Compound & Case & Functional & Remark & Result \\
\hline
hydroxylated monoclinic HfO$_2$ (001) slab, 7.6 bridging OH per nm², 5.7 OH per nm² replaced by F & reaction OH(surface) + 1/2 F2(g) → F(surface) + 1/2 O2(g) + 1/2 H2(g), 1.05 nm² supercell & rev-vdW-DF2//r2SCAN+rVV10 & not checked against measurements & mean reaction energy (from zero up to this coverage) -0.64 eV \\
initially bare Ge(100), with buckled dimers (p(2×2)), after adsorbing 9.4 O per nm² & reaction 1/2 O2(g) → O(surface), 1.28 nm² cell & RPBE//r2SCAN+rVV10 & r2SCAN+rVV10 missed its lab check on metals; a rebuilt layer, which a real surface needn't reach & mean reaction energy (from zero up to this coverage) -2.37 eV; mean reaction energy (from 6.2 per nm² up to this coverage) -2.37 eV \\
Br adsorbed on clean Al(111), coverage 3.6 nm⁻² & reaction 1/2 Br2(g) → Br(surface), 0.83 nm² supercell & RPBE//r2SCAN+rVV10 & r2SCAN+rVV10 missed its lab check & mean reaction energy (from zero up to this coverage) -1.42 eV; mean reaction energy (from 1.2 per nm² up to this coverage) -1.37 eV \\
initially bare wurtzite ZnO(10-10), after adsorbing 4.5 HBr per nm² & reaction HBr(g) → HBr(surface, split or whole), 1.34 nm² cell & rev-vdW-DF2//r2SCAN+rVV10 & not checked against measurements & mean reaction energy (from zero up to this coverage) -2.24 eV; mean reaction energy (from 3.0 per nm² up to this coverage) -2.11 eV \\
S adsorbed on clean Cu(111), coverage 4.6 nm⁻² & reaction 1/2 S2(g) → S(surface), 0.66 nm² supercell & r2SCAN+rVV10 & this method missed its lab check & mean reaction energy (from zero up to this coverage) -2.28 eV; mean reaction energy (from 1.5 per nm² up to this coverage) -2.27 eV \\
Si(100)(2×1)-Cl (one Cl atop each dimer atom) with 3.4 F per nm² substituted for Cl & reaction Cl(surface) + 1/2 F2(g) → F(surface) + 1/2 Cl2(g), 1.18 nm² supercell & rev-vdW-DF2//r2SCAN+rVV10 & r2SCAN+rVV10 missed its lab check on metals & mean reaction energy (from zero up to this coverage) -1.98 eV \\
reconstructed hydroxylated hexagonal La$_2$O$_3$(0001) (OH-terminated) with 7.5 OH/nm² replaced by Cl & reaction OH(surface) + 1/2 Cl2(g) → Cl(surface) + 1/2 O2(g) + 1/2 H2(g), 1.20 nm² supercell & HSE06//r2SCAN+rVV10 & not checked against measurements; a rebuilt layer, which a real surface needn't reach & mean reaction energy (from zero up to this coverage) 0.90 eV \\
Br-substituted a-InGaZnO$_4$ (initially bare, 0.9 O nm⁻² replaced, 2 Br for each) & reaction O(surface) + Br2(g) → 2 Br(surface) + 1/2 O2(g), 1.16 nm² supercell & RPBE//r2SCAN+rVV10 & not checked against measurements; one patch of a glass that a learned potential made & mean reaction energy (from zero up to this coverage) -1.17 eV \\
AlN(10-10), with one NH2 on each top Al and one H on each top N, after replacing 2.2 NH2 per nm² by F & reaction NH2(surface) + 1/2 F2(g) → F(surface) + 1/2 N2(g) + H2(g), 0.93 nm² supercell & RPBE//r2SCAN+rVV10 & not checked against measurements & mean reaction energy (from zero up to this coverage) -3.46 eV \\
H adsorbed on clean Ir(111), coverage 23.6 nm⁻² & reaction H(g) → H(surface), 0.76 nm² supercell & RPBE//r2SCAN+rVV10 & r2SCAN+rVV10 missed its lab check & mean reaction energy (from zero up to this coverage) -2.44 eV \\
Cl adsorbed on clean Ni(111), coverage 14.4 nm⁻² & reaction HCl(g) → Cl(surface) + 1/2 H2(g), 0.62 nm² supercell & rev-vdW-DF2//r2SCAN+rVV10 & r2SCAN+rVV10 missed its lab check; a rebuilt layer, which a real surface needn't reach; its electronic state is in doubt & mean reaction energy (from zero up to this coverage) -0.47 eV \\
F adsorbed on clean W(110), coverage 4.7 nm⁻² & reaction F(g) → F(surface), 0.85 nm² supercell & r2SCAN+rVV10 & this method missed its lab check & mean reaction energy (from zero up to this coverage) -5.05 eV \\